## GaKSi in P63/mmc
evGW0 results
calculated Eg: 0.82 eV

## Pb2RbCsF6 in R3
DFT-HSE06 results
calculated Eg: 5.00 eV

## GaCuK2P2 in Ibam
r²SCAN+rVV10 results
calculated Eg: 0.39 eV

## AcAsS in Pnma
r²SCAN+D4 results
calculated Eg: 0.00 eV

## Mg2PBr in Pna21
r²SCAN+rVV10 results
calculated Eg: 2.51 eV

## CdPtSc in I4mm
DFT-r2SCAN results
calculated Eg: 0.00 eV

## Bi2LiKO4 in C2
rev-vdW-DF2 results
calculated Eg: 1.76 eV

## HgUO4 in R-3m
DFT-HSE06 results
calculated Eg: 3.17 eV

## In2ZnTe4 in I-42m
DFT-HSE06 results
calculated Eg: 1.45 eV
experiment: In2ZnTe4 (I-4): band gap 1.4 eV (indirect, photoconductivity)

## GaSbO4 in Cmmm
an optimally tuned hybrid with spin-orbit coupling results
calculated Eg: 3.95 eV

## α-SnS
GW (G₀W₀@r²SCAN) results
calculated Eg: 1.27 eV
experiment: band gap 1.1 eV

## Na6HSe2F in Fm-3m
r²SCAN+rVV10 results
calculated Eg: 3.81 eV

## NaIO3 in R3c
G0W0 with spin-orbit coupling results
calculated Eg: 4.89 eV

## PtSiS in P213
DFT-HSE06 results
calculated Eg: 1.95 eV

## La3Ge2Cl3 in C2/m
r²SCAN+rVV10 results
calculated Eg: 0.00 eV

## In3NbS2 in P-6m2
r²SCAN+rVV10 results
calculated Eg: 0.00 eV